{"formula": "an O vacancy with added F near the interface of amorphous Al2O3 on bixbyite In2O3(001)", "case": "7.3 Å into the bixbyite In2O3 from interface 1", "xc": "r2SCAN", "remark": "one site in one model; not checked against measurements", "binding energy (positive if bound) relative to interstitial F 7.2 Å into the bixbyite In2O3 (Fermi level at the VBM of bixbyite In2O3) [eV]": 2.05, "binding energy (positive if bound) relative to interstitial F 7.2 Å into the bixbyite In2O3 (Fermi level at mid-gap of bixbyite In2O3) [eV]": 3.17, "binding energy (positive if bound) relative to interstitial F 7.2 Å into the bixbyite In2O3 (Fermi level at the CBM of bixbyite In2O3) [eV]": 3.17}